an adatom of F on free-standing monolayer WSe2 (2H) under 2% biaxial tension
functional: HSE06 hybrid DFT
remark: such values missed their lab check
transition level above valence band (+1/0): 0.35 eV
transition level below conduction band (+1/0): 1.44 eV
transition level relative to the vacuum level (+1/0): -5.21 eV
transition level above valence band (0/-1): 0.81 eV
transition level below conduction band (0/-1): 0.98 eV
transition level relative to the vacuum level (0/-1): -4.75 eV

InGaZnO4 (space group P2/m), nearest-neighbor Mg_Zn–F_i pair, no cation disorder, net spin moment per supercell 1 μB in charge state 0 and 0 μB in charge state -1
functional: HISS
remark: the same atoms are lower as another defect; this method missed its lab check
transition level above valence band (0/-1): 1.45 eV
transition level below conduction band (0/-1): 2.60 eV

inverse spinel Zn2SnO4 (space group P4_122), Ir_Zn center, lattice site of multiplicity 4 and Wyckoff letter a, bonded to 6 O, bond lengths averaging 2.13 Å
functional: HSE06 + a hydrogenic model with r2SCAN's band mass
remark: spin-orbit coupling matters here, and is left out; less sure for a partly filled d or f shell; the host's gap may be too narrow
transition level above valence band (+1/0): 3.28 eV
transition level below conduction band (+1/0): 0.03 eV

sp²-bonded a-BN with one extra Sb atom, most stable site in each amorphous cell, cell-averaged
functional: DD-PBE0 on r2SCAN geometries
remark: not checked against measurements; the glass is a bond-switching model
transition level above valence band (+3/+2): 0.72 eV